{"compound": "Sr3Pd2Au2Ge4", "space_group": "Immm", "method": "r2SCAN", "L*": 79, "a* (CIELAB colour)": -3, "b* value": 8, "CIELAB chroma C*": 8}
{"compound": "KP3O8", "space_group": "P-3", "method": "r2SCAN shifted to the HSE06 gap", "refractive index for 589 nm light polarised normal to the c axis": 1.59, "n (E ∥ c, λ = 589 nm)": 1.62}